{"formula": "La2Rh2Cd", "sg": "P4/mbm", "xc": "DFT (r2SCAN)", "electron occupation of the 5d subshell per lanthanum atom": 2.2, "lanthanum 5d band centre (filled states only, Fermi level at zero) [eV]": -2.26, "electron occupation of the 4f subshell per lanthanum atom": 0.2, "lanthanum 4f band centre (filled states only, Fermi level at zero) [eV]": -1.70, "electron occupation of the 4d subshell per rhodium atom": 8.5, "rhodium 4d band centre (filled states only, Fermi level at zero) [eV]": -2.09}
{"formula": "LiV(SO4)2", "sg": "P1", "xc": "r²SCAN+U", "electron occupation of the 3d subshell per vanadium atom": 3.0, "centre of gravity of the occupied V 3d states with respect to the top of the valence band [eV]": -2.30, "electron occupation of the 3p subshell per sulfur atom": 1.2, "centre of gravity of the occupied S 3p states with respect to the top of the valence band [eV]": -7.58, "electron occupation of the 2p subshell per oxygen atom": 4.9, "centre of gravity of the occupied O 2p states with respect to the top of the valence band [eV]": -4.32}
{"formula": "Ni5AlSe8", "sg": "F-43m", "xc": "DFT (r2SCAN)", "electron occupation of the 3p subshell per aluminum atom": 1.7, "electron occupation of the 3d subshell per nickel atom": 8.6, "nickel 3d band centre (filled states only, Fermi level at zero) [eV]": -2.58, "electron occupation of the 4p subshell per selenium atom": 4.6, "selenium 4p band centre (filled states only, Fermi level at zero) [eV]": -3.66}
{"formula": "HoCu4In", "sg": "F-43m", "xc": "DFT (r2SCAN)", "electron occupation of the 5p subshell per indium atom": 2.8, "indium 5p band centre (filled states only, Fermi level at zero) [eV]": -2.87}
{"formula": "Ta3NiRu2", "sg": "Cmmm", "xc": "DFT (r2SCAN)", "electron occupation of the 5d subshell per tantalum atom": 3.9, "tantalum 5d band centre (filled states only, Fermi level at zero) [eV]": -3.20, "electron occupation of the 3d subshell per nickel atom": 8.8, "nickel 3d band centre (filled states only, Fermi level at zero) [eV]": -2.55, "electron occupation of the 4d subshell per ruthenium atom": 7.3, "ruthenium 4d band centre (filled states only, Fermi level at zero) [eV]": -3.53}
{"formula": "La8AgZn2", "sg": "C2/m", "xc": "DFT (r2SCAN)", "electron occupation of the 3d subshell per zinc atom": 9.9, "zinc 3d band centre (filled states only, Fermi level at zero) [eV]": -7.06}
{"formula": "La2Pd3SnGe4", "sg": "P-4m2", "xc": "DFT (r2SCAN)", "electron occupation of the 5s subshell per tin atom": 1.3, "tin 5s band centre (filled states only, Fermi level at zero) [eV]": -8.16, "electron occupation of the 5p subshell per tin atom": 2.5, "tin 5p band centre (filled states only, Fermi level at zero) [eV]": -4.28, "electron occupation of the 4s subshell per germanium atom": 1.4, "germanium 4s band centre (filled states only, Fermi level at zero) [eV]": -8.85}
{"formula": "MnFeF5·2H2O", "sg": "Imma", "xc": "r²SCAN+U", "electron occupation of the 1s subshell per hydrogen atom": 0.3, "centre of gravity of the occupied H 1s states with respect to the top of the valence band [eV]": -7.84, "electron occupation of the 2p subshell per fluorine atom": 5.7, "centre of gravity of the occupied F 2p states with respect to the top of the valence band [eV]": -4.38}
{"formula": "Sc3CBi", "sg": "Cmmm", "xc": "DFT (r2SCAN)", "electron occupation of the 3d subshell per scandium atom": 1.8, "scandium 3d band centre (filled states only, Fermi level at zero) [eV]": -2.34, "electron occupation of the 2p subshell per carbon atom": 3.5, "carbon 2p band centre (filled states only, Fermi level at zero) [eV]": -2.92, "electron occupation of the 6s subshell per bismuth atom": 1.7, "bismuth 6s band centre (filled states only, Fermi level at zero) [eV]": -11.80}
{"formula": "Sr2Pd4Ge3Sb", "sg": "P-4m2", "xc": "DFT (r2SCAN)", "electron occupation of the 4d subshell per palladium atom": 9.3, "palladium 4d band centre (filled states only, Fermi level at zero) [eV]": -3.47, "electron occupation of the 4s subshell per germanium atom": 1.6, "germanium 4s band centre (filled states only, Fermi level at zero) [eV]": -8.62, "electron occupation of the 4p subshell per germanium atom": 3.0, "germanium 4p band centre (filled states only, Fermi level at zero) [eV]": -3.04}
{"formula": "La4Au5Zn3", "sg": "Pm", "xc": "DFT (r2SCAN)", "electron occupation of the 5d subshell per lanthanum atom": 2.4, "lanthanum 5d band centre (filled states only, Fermi level at zero) [eV]": -2.40, "electron occupation of the 4f subshell per lanthanum atom": 0.2, "lanthanum 4f band centre (filled states only, Fermi level at zero) [eV]": -1.89, "electron occupation of the 5d subshell per gold atom": 9.6, "gold 5d band centre (filled states only, Fermi level at zero) [eV]": -4.86}
{"formula": "Tl3CeY2S6", "sg": "C2/m", "xc": "r²SCAN+rVV10", "electron occupation of the 4d subshell per yttrium atom": 1.7, "electron occupation of the 3p subshell per sulfur atom": 4.7, "centre of gravity of the occupied S 3p states with respect to the top of the valence band [eV]": -3.33}